Formula  Symmetry  System  Functional  Remark  Total carbon spin population [electrons]  Total rhodium spin population [electrons]  Total silicon spin population [electrons]
4H-SiC  P63mc  interstitial Rh, 4H polytype, charge +1, spin 1, about C3v symmetry  DD-PBE0 on HSE06 geometries  the ground state is unsure  0.54  1.05  0.40